When Ca2Cu3ZnSi4 in P-4m2 is calculated with r2SCAN meta-GGA, the Cu 3d orbital occupancy per atom is 9.7, the centre of gravity of the occupied Cu 3d states with respect to the Fermi energy is -3.80 eV, the Zn 3d orbital occupancy per atom is 9.9, the centre of gravity of the occupied Zn 3d states with respect to the Fermi energy is -7.59 eV, the Si 3p orbital occupancy per atom is 3.5 and the centre of gravity of the occupied Si 3p states with respect to the Fermi energy is -3.16 eV.